r2SCAN meta-GGA gives monoclinic MgSnSiGeN₄ (space group Cm, monoclinic) (ε_biax = +2% in the (001) plane) a distance from Mg to its farthest first-shell neighbor of 2.130 Å and a strain component in the direction normal to (001) of -1.015 %.
r2SCAN meta-GGA gives MgCd3ZnTe5 (space group Cm) (-1% biaxial strain in the (001) plane) a distance from Mg to its farthest first-shell neighbor of 2.800 Å and a strain component in the direction normal to (001) of 1.099 %.
DFT (PBE) predicts that monoclinic Ta₂HfMgO₈ (space group C2, monoclinic) (uniaxial [001] strain of +1%) has a distance from Mg to its farthest first-shell neighbor of 2.284 Å and a mean transverse strain ε_trans of -0.333 %.
DFT (PBEsol) gives MgCuZn (space group Imma) (+0.8% biaxial strain in the (001) plane) a distance from Mg to its farthest first-shell neighbor of 3.110 Å and a strain component in the direction normal to (001) of -0.599 %.
DFT (PBE) gives monoclinic Cd₂Mg₂Se₃Te (space group Cm, monoclinic) (ε_biax = +2.4% in the (001) plane) a distance from Mg to its farthest first-shell neighbor of 2.834 Å and a strain component in the direction normal to (001) of -2.926 %.
DFT (PBEsol) gives orthorhombic Zn₂MgO₃ (space group Imm2, orthorhombic) (ε_biax = -1.6% in the (001) plane) a distance from Mg to its farthest first-shell neighbor of 1.964 Å.